gas-phase ion-pair formation e⁻ + W(CO)5(NCMe) → W(CO)5⁻ + MeCN⁺ + e⁻, NCMe: acetonitrile; r²SCAN-D4//ωB97X-D3(BJ) (remark: not checked against measurements); thermochemical onset at 0 K 10.87 eV
amorphous SiN:H network in which H makes up 20% of the atoms (Si44N62H26 cell), reaction Si-H + CH3OH → Si-OCH3 + H2 of one molecule with one Si-H bond, at one 1.48 Å bond picked as typical, with the attacked Si bonded to 1 H and 3 N, and the leaving H to 1 Si; rev-vdW-DF2 on r²SCAN+rVV10 geometries (remark: the same calculation in r2SCAN+rVV10 missed its lab check on reaction energies; the glass is a bond-switching model); reaction energy ΔE (from the isolated molecule and bare glass, byproduct released as gas, negative if favorable) -0.45 eV
amorphous SiO2 with 4.1 OH/nm², reaction O-H* + Si(OH)(OtBu)3 → O-Si(OtBu)3* + H2O (Si(OH)(OtBu)3 = tris(tert-butoxy)(hydroxy)silane), 1.45 nm² cell; optB88-vdW//r²SCAN+rVV10 (remark: r2SCAN+rVV10 missed its lab check on barriers; one patch of a glass that a learned potential made; the slab has a lower form); surface reaction barrier starting from the adsorbed state 1.72 eV; transition-state energy relative to the separated reactants -0.15 eV
gaseous InMe2(nBu)⁺, doublet, cation of: butyldimethylindium; ωB97X-D3(BJ); Hirshfeld charge q(In) 0.72 e; Hirshfeld charge q(CH3) of each methyl ligand -0.04 e; Hirshfeld charge on the butyl ligand 0.36 e; Hirshfeld spin on In 0.14; spin population (Hirshfeld) of each Me ligand 0.04; Hirshfeld spin population on the butyl ligand 0.78
*HN(CH3)2 → *CH3NHCH2 + *H over Rh(111); r²SCAN+rVV10//rev-vdW-DF2 (remark: not checked against measurements; the slab's lower magnetic state isn't used); ΔE of reaction with adsorbates at infinite separation -0.22 eV
interstitial Li in amorphous InGaZnO4, Fermi level at mid-gap; DD-PBE0 on r²SCAN geometries (remark: not checked against measurements; a learned potential made the glass); lowest-energy charge state 1 e
a free-standing (-111) film of 2 cation layers cut from monoclinic (P21/c) Hf0.5Zr0.5O2, Hf and Zr in alternate planes, with 4 × (O replaced by 2 F) on each face per 44 Å² cell; r²SCAN+rVV10 (remark: not checked against measurements; it may have no barrier to the lower form; only metastable); mean d(M–O_3c) on the lower-E_vac face 2.11 Å; average Bader charge of O bonded to 3 cations at the surface with the lower vacuum level -1.30 e; mean d(M–O_4c) on the lower-E_vac face 2.19 Å; average Bader charge of O bonded to 4 cations at the surface with the lower vacuum level -1.33 e
Si32P4O74 model of phosphosilicate glass with one phosphorus atom per eight silicon atoms, reaction Si-O + HF → Si-F + H-O of one molecule with one Si-O bond, mean over 3 typical bonds; PBE0-D3(BJ) on r²SCAN+rVV10 geometries (remark: the same calculation in r2SCAN+rVV10 missed its lab check on reaction energies; the glass is a bond-switching model); energy of the product minus that of the free molecule plus the empty glass 0.15 eV
antiperovskite Sc3InN in Pm-3m, No. 221, r2SCAN structure; r²SCAN + Boltzmann transport with a constant mean free path (remark: this method missed its lab check); apparent carrier concentration from the magnitude of the mean Hall coefficient at 295 K 1.58 ×10²² cm⁻³; carrier Hall mobility normalised to a mean free path of 1 nm at 295 K 1.99 cm²/Vs
Si(001)-(2×1):H surface (termination intact outside the sites involved), band of the twist of SiH2 bonded to Ge and Si (mixed with the rock of SiH3 bonded to Si; wag of SiH2 bonded to Ge and Si; one mode per cell) at the reacting site after the step Si2H6(g) → Si2H5* + H* (at the two atoms of one dimer (bare Si and bare Ge)), 2.4 nm² cell; GGA-PBEsol (remark: the product may have lower forms); vibrational frequency in the harmonic approximation 629 cm-1
outward diffusion of C at the Al-terminated RuAl(100) surface, 1.4 C atoms/nm², from its most stable site 2.15 to 4.3 Å deep to that up to 2.15 Å deep; RPBE on rescaled rev-vdW-DF2 geometries (remark: not checked against measurements); energy barrier for the entire pathway, neglecting zero-point vibrational energy 2.05 eV
4H-SiC in P63mc, P on C's site next to a vacancy of C, 4H polytype, charge +2, spin 1/2, on the quasi-cubic site of C and the quasi-cubic site of C, about C1 symmetry, nucleus: C with 4 Si at 1.87 to 1.89 Å, 4.96 Å from the atom with the most spin, mean of 2 alike; DD-PBE0 on HSE06 geometries; isotropic ¹³C hyperfine coupling constant 18.6 MHz; anisotropic ¹³C HFC A_aniso (A∥ = A_iso + 2A_aniso) 3.04 MHz; spin-up minus spin-down electron count in the atom's Voronoi cell 0.030 electrons
hydroxylated m-ZrO2(-111) surface (4.5 bridging OH/nm²), reaction O-H* + HfCl4 → O-HfCl3* + HCl at a full inhibitor layer of butanal (bound by butanal + H* → C4H9O*; 3.0 per nm²), less one molecule per cell,, 1.33 nm² cell, gas at 10 Pa; transition-state theory on optB88-vdW//r²SCAN+rVV10 (remark: not checked against measurements; from a constrained structure, not a true saddle; the true top may be higher; with estimated vibrations); log10 of the site-normalised net rate (s⁻¹) at 150 °C, parallel reactions not considered 2.1; log10 of the site-normalised net rate (s⁻¹) at 250 °C, parallel reactions not considered 4.0; log10 of the site-normalised net rate (s⁻¹) at 350 °C, parallel reactions not considered 4.1
Pca2_1 HfO2 (001) slab in vacuum (6 cation layers), polar axis c, with 1 × (F⁻ added on the positive face and O replaced by F on the negative face) per 26 Å² cell; r²SCAN+rVV10 (remark: the same calculation in HSE06 missed its lab check; the k-mesh can miss a band edge); ionization energy (IE) from the bulk VBM at the face with positive polarization charge 6.78 eV; bulk-based ionization potential (IP) of the negative polar face 7.76 eV
first transition state in the aqueous cleavage of the Mo-O bond of MoO2(OH)-OMoO2OH (a cluster model of MoO3) by acetic acid, 3 further explicit waters, etchant at 1 mol/L, a path on which the metal first binds the new group; at this point: Mo-O forms and H transfer; ωB97M-V/SMD//B3LYP-D4; Wiberg bond index of the Mo–O bond to the leaving group 0.70; intrinsic atomic orbital partial charge on the central molybdenum atom 1.91 e; leaving-oxygen IAO charge -0.81 e; Wiberg bond index (WBI) for the incipient Mo–O bond 0.11
AlN(0001) with 0.75 F per top-layer Al atom, Cl atom (in Cl3Si; bonded to Si; Cl-Si 1.98 Å; one of 2 alike) of reacted SiCl4 (split into Cl3Si (on F) and Cl (on Al)), coverage 1.00 per nm²; HSE06 ΔSCF on r²SCAN+rVV10 geometries (remark: its lab check passed, but had no case like this; the slab has an unscreened polarization field; the slab's own field lowers the top's lines by roughly 0.55 eV against the substrate's; other products may be lower); EB(Cl 2p3/2) (adsorbate-free surface E_vac = 0, calibrated to one experimental line) 206.85 eV
ZrN in Fm-3m, No. 225, isolated 0.46 nm thick (100) slab, 2 atomic layers, 300 K, current along [011]; r²SCAN (remark: not checked against measurements); Sharvin conductance per width GSh/W at a Fermi-level offset of -0.2 eV 6.86 G₀/nm; Sharvin conductance per width GSh/W at a Fermi-level offset of -0.1 eV 7.49 G₀/nm; Sharvin conductance per width GSh/W at a Fermi-level offset of +0.1 eV 8.09 G₀/nm; Sharvin conductance per width GSh/W at a Fermi-level offset of +0.2 eV 8.46 G₀/nm
gas-phase dissociative ionization e⁻ + CH2NHMe → MeN=CH2 + H⁺ + 2 e⁻, parent molecule: methylaminomethyl radical; CCSD(T)//ωB97X-D3(BJ) (remark: not checked against measurements); thermochemical onset at 0 K 15.03 eV
amorphous Si3N4, surface groups: 4.3 NH2/nm² + 4.3 NH/nm², RuO4 adsorbed on a full inhibitor layer of acetylacetone (enol) (bound by Hacac + NH2* → C5H7O2* + NH3; 3.4 per nm²), 1.16 nm² cell, gas at 10 Pa; transition-state theory on rev-vdW-DF2//r²SCAN+rVV10 (remark: not checked against measurements; one patch of a glass that a learned potential made; the slab has a lower form; with estimated vibrations); log10 of the equilibrium fractional coverage by the intact molecule at 250 °C, ignoring reactions -8.4
clean (111) facet of Cu, (cyclopentadienyl)tris(dimethylamido)hafnium adsorbed on a full inhibitor layer of iodoethane (bound by EtI → C2H5* + I*; 2.7 per nm²), less one molecule per cell,, 1.48 nm² cell; rev-vdW-DF2//r²SCAN+rVV10 (remark: not checked against measurements); adsorption energy of the intact molecule, negative when bound -0.95 eV
gas-phase reaction Ti2I8 → 2 TiI4; ωB97M(2)//PBE0-D3(BJ) (remark: not checked against measurements); ΔH_diss at 298 K 20.6 kJ/mol
amorphous In-Ga-Zn oxide (In:Ga:Zn = 10:1:1), In atom (bonded to 5 O at 2.10 to 2.23 Å), defect-free, quenched sample 4; LAK on r²SCAN geometries (remark: such values missed their lab check, which had only other elements; a learned potential made the glass); ¹¹⁵In quadrupolar coupling constant C_Q -150 MHz
Si27C18O45H54 model of organosilicate glass (SiCOH) with a methyl-to-silicon ratio of 2:3, reaction Si-O + NH3 → Si-NH2 + H-O of one molecule with one Si-O bond, at one 1.64 Å bond picked for a low transition state, with the attacked Si bonded to 3 O and 1 C, and the leaving O to 2 Si at an angle of 130° to the bond, with the molecule beside it, before it reacts; r²SCAN+rVV10 (remark: the glass is a bond-switching model); r(Si_attacked–O_leaving) 1.64 Å; Si···N separation of the attacked centre and the guest molecule's N 3.90 Å; distance between the attacking molecule's nitrogen and the transferring hydrogen 1.02 Å; O(leaving)–H(transferred) distance 3.39 Å
formation of the HfCl4⁻ product ion from gas-phase HfCl4(PH3)⁻ by PH3 loss; ωB97M-V//ωB97X-D3(BJ) (remark: not checked against measurements); ΔE_diss(0 K) 0.28 eV